Calculated properties

| formula | symmetry | method | remark | result |
|---|---|---|---|---|
| BaScAgSe3 (barium scandium silver selenide) | Cmcm | r2SCAN | - | electron effective mass 0.81 electron masses |
| Cd2 S2 Te1 Zn1 | P3m1 | PET-OMAD-S (machine-learned potential) | without LO-TO splitting | highest zone-center phonon 302 cm⁻¹ |
| Ag1 Ga1 Se1 Te1 | Cc | MACE-MPA-0 (machine-learned potential) | - | bulk modulus 40 GPa |
| Al1 As4 In5 P2 | R3 | MACE-MPA-0 (machine-learned potential) | - | elastic constant C44 22.86 GPa; highest zone-centre vibration of the computed cell 362.0 cm⁻¹; Poisson's ratio (Hill average) 0.313; Vickers hardness (empirical estimate) 3.870 GPa; longitudinal speed of sound in a polycrystal 4.405 km/s; transverse speed of sound in a polycrystal 2.298 km/s |